With PBEsol + non-self-consistent spin-orbit coupling on rescaled r2SCAN geometries, we obtain for a free-standing (001) slab, 1.18 nm thick, of NbAs (No. 109) (8 atomic layers, unlike faces with the top one Nb-terminated, with 8.3 F atoms/nm² adsorbed in an ordered layer on the top face) a Fermi-level DOS normalized per conductor atom of 0.518 states/(eV atom).
With GGA-PBEsol, we obtain for vacancies created by randomly removing Si atoms in TiSi2 (No. 70) (11.9 per 100 lattice sites, or 18% of the Si sites) (remark: the lattice partly rebuilt itself on relaxing; a cell changed shape, which a film might not allow; not fully relaxed) an electronic density of states at the Fermi energy, N(EF) of 0.55 states/(eV atom).
With LDA on PBEsol geometries, we obtain for randomly placed Ir vacancies in Al3Ir (P63/mmc) (6.2 per 100 lattice sites, or 25% of the Ir sites) (remark: the perfect host distorts too; many defects may have changed form on relaxing) an electronic density of states at the Fermi energy, N(EF) of 0.24 states/(eV atom).
Calculations on a free-standing (010) slab, 1.34 nm thick, of NiSi (No. 62) (8 atomic layers) with r²SCAN yield an electronic density of states at the Fermi energy, N(EF) of 0.317 states/(eV atom).
With r²SCAN, we obtain for an isolated [100] wire in vacuum, 0.59 nm in diameter, of TiN (No. 225) (12 atoms per repeat, as Ti6N6) an electronic density of states at the Fermi energy, N(EF) of 0.489 states/(eV atom).
Calculations on a free-standing (100) slab, 1.11 nm thick, of W (No. 229) (7 atomic layers) with r²SCAN (remark: the relaxation wasn't fully converged; magnetic here, unlike the bulk, perhaps spuriously; functionals differ widely on its moments) yield an electronic density of states at the Fermi energy, N(EF) of 0.773 states/(eV atom).
Calculations on a free-standing 1.17 nm diameter [100] nanowire of RuAl (Pm-3m) (24 atoms per repeat, as Al12Ru12) with RPBE on rescaled r2SCAN geometries (remark: functionals differ widely on its moments) yield an electronic density of states at the Fermi energy, N(EF) of 1.04 states/(eV atom).
With PBEsol + non-self-consistent spin-orbit coupling on rescaled r2SCAN geometries, we obtain for an isolated [100] wire in vacuum, 1.01 nm in diameter, of Mo (No. 229) (16 atoms per repeat) an electronic density of states at the Fermi energy, N(EF) of 0.999 states/(eV atom).
With PBEsol + non-self-consistent spin-orbit coupling on rescaled r2SCAN geometries, we obtain for an isolated [100] wire in vacuum, 0.96 nm in diameter, of AlIr (No. 221) (16 atoms per repeat, as Al8Ir8) an electronic density of states at the Fermi energy, N(EF) of 0.408 states/(eV atom).
Calculations on a free-standing (111) slab, 1.78 nm thick, of Ir (No. 225) (8 atomic layers, with 7.8 H atoms/nm² adsorbed in an ordered layer on the top face) with PBEsol + non-self-consistent spin-orbit coupling on rescaled r2SCAN geometries yield a Fermi-level DOS normalized per conductor atom of 0.915 states/(eV atom).
With GGA-PBEsol, we obtain for H atoms randomly occupying interstitial sites in Al2Cu (No. 140) (2.9 per 100 lattice sites) an electronic density of states at the Fermi energy, N(EF) of 0.32 states/(eV atom).
With PBEsol + non-self-consistent spin-orbit coupling on rescaled r2SCAN geometries, we obtain for a free-standing 0.67 nm thick (110) film of Rh (Fm-3m) (5 atomic layers) (remark: functionals differ widely on its moments) an electronic density of states at the Fermi energy, N(EF) of 2.04 states/(eV atom).
Calculations on randomly placed Pt atoms on Al sites in PtAl (P213) (6.2 per 100 lattice sites, or 12% of the Al sites) with GGA-PBEsol yield an electronic density of states at the Fermi energy, N(EF) of 0.35 states/(eV atom).
With r²SCAN, we obtain for a free-standing (110) slab, 1.81 nm thick, of MoSi2 (No. 139) (8 atomic layers, with 5.6 H atoms/nm² adsorbed in an ordered layer on the top face) a Fermi-level DOS normalized per conductor atom of 0.179 states/(eV atom).
Calculations on a free-standing 0.57 nm diameter [100] nanowire of Mo2N (I41/amd) (9 atoms per repeat, as Mo6N3) with r²SCAN (remark: partly reconstructed from the ideal cut; magnetic here, unlike the bulk, perhaps spuriously) yield a Fermi-level density of states D(EF) after broadening (EF lying in the energy gap) of 0.0236 states/(eV atom).
Calculations on W randomly substituted for Si in WSi2 (No. 139) (3.2 per 100 lattice sites, or 5% of the Si sites) with LDA on PBEsol geometries yield an electronic density of states at the Fermi energy, N(EF) of 0.23 states/(eV atom).
Calculations on a free-standing 1.41 nm thick (110) film of Nb (Im-3m) (6 atomic layers) with r²SCAN yield an electronic density of states at the Fermi energy, N(EF) of 1.26 states/(eV atom).
With LDA on PBEsol geometries, we obtain for O atoms randomly occupying interstitial sites in IrSi (No. 62) (3.0 per 100 lattice sites) an electronic density of states at the Fermi energy, N(EF) of 0.32 states/(eV atom).
Calculations on N atoms randomly occupying interstitial sites in Ta (No. 229) (3.0 per 100 lattice sites) with GGA-PBEsol yield an electronic density of states at the Fermi energy, N(EF) of 1.1 states/(eV atom).
Calculations on Si randomly substituted for Ru in Ru (No. 194) (3.1 per 100 lattice sites) with GGA-PBEsol yield an electronic density of states at the Fermi energy, N(EF) of 0.79 states/(eV atom).
With RPBE on rescaled r2SCAN geometries, we obtain for a free-standing (111) slab, 0.61 nm thick, of CoSi2 (No. 225) (6 atomic layers, both faces Si-terminated and cut 0.77 Å above the next Co layer) an electronic density of states at the Fermi energy, N(EF) of 0.566 states/(eV atom).
With RPBE on rescaled PBEsol geometries, we obtain for a free-standing (111) slab, 0.23 nm thick, of Pt (No. 225) (1 atomic layer) an electronic density of states at the Fermi energy, N(EF) of 2.24 states/(eV atom).
Calculations on randomly placed P atoms on Si sites in NiSi2 (Fm-3m) (5.8 per 100 lattice sites, or 9% of the Si sites) with LDA on PBEsol geometries yield an electronic density of states at the Fermi energy, N(EF) of 0.32 states/(eV atom).
With LDA on PBEsol geometries, we obtain for N atoms randomly occupying interstitial sites in ScAl3 (No. 221) (12.0 per 100 lattice sites) an electronic density of states at the Fermi energy, N(EF) of 0.36 states/(eV atom).
Calculations on an isolated [100] wire in vacuum, 0.78 nm in diameter, of TaP (No. 109) (10 atoms per repeat, as Ta5P5) with PBEsol + non-self-consistent spin-orbit coupling on rescaled r2SCAN geometries yield an electronic density of states at the Fermi energy, N(EF) of 0.300 states/(eV atom).
Calculations on randomly placed interstitial H atoms in Co (P63/mmc) (3.1 per 100 lattice sites, begun with parallel moments) with GGA-PBEsol yield an electronic density of states at the Fermi energy, N(EF) of 0.82 states/(eV atom).
Calculations on chemical (antisite) disorder in AlRh (No. 221) (long-range order parameter 0.75, where 1 is ordered and 0 random) with r2SCAN on PBEsol geometries yield an electronic density of states at the Fermi energy, N(EF) of 0.38 states/(eV atom) and a total energy per atom referenced to the perfect lattice of 0.254 eV per atom.
With GGA-PBEsol, we obtain for vacancies created by randomly removing Al atoms in LuAl3 (No. 221) (5.8 per 100 lattice sites, or 8% of the Al sites) an electronic density of states at the Fermi energy, N(EF) of 0.35 states/(eV atom).
Calculations on randomly placed Pt vacancies in PtSi (Pnma) (3.0 per 100 lattice sites, or 6% of the Pt sites) with GGA-PBEsol (remark: the perfect host distorts too) yield an electronic density of states at the Fermi energy, N(EF) of 0.23 states/(eV atom).
Calculations on chemical (antisite) disorder in AlMo3 (No. 223) (long-range order parameter 0.75, where 1 is ordered and 0 random) with GGA-PBEsol yield an electronic density of states at the Fermi energy, N(EF) of 0.57 states/(eV atom) and a total energy per atom referenced to the perfect lattice of 0.108 eV per atom.
Calculations on a free-standing 1.75 nm thick (0001) film of MoP (P-6m2) (11 atomic layers, both faces P-terminated) with PBEsol + non-self-consistent spin-orbit coupling on rescaled r2SCAN geometries yield an electronic density of states at the Fermi energy, N(EF) of 0.513 states/(eV atom).
With r2SCAN on PBEsol geometries, we obtain for Zr randomly substituted for Si in ZrSi2 (No. 63) (2.9 per 100 lattice sites, or 4% of the Si sites) (remark: many defects may have changed form on relaxing) an electronic density of states at the Fermi energy, N(EF) of 0.25 states/(eV atom).